1. wurtzite GaN [P63mc], F on N's site next to a vacancy of Ga, charge -1: r²SCAN Bader charge of Ga (mean over 2 atoms 2.5 Å from the defect's centre) 1.65 e, Bader charge of Ga (one atom 2.6 Å from the defect's centre) 1.65 e, Bader charge of N (mean over 3 atoms 2.7 Å from the defect's centre) -1.58 e, Bader charge of Ga (mean over 2 atoms 3.3 Å from the defect's centre) 1.61 e, Bader charge of N (mean over 2 atoms 3.7 Å from the defect's centre) -1.62 e, Bader charge of Ga (mean over 2 atoms 3.8 Å from the defect's centre) 1.62 e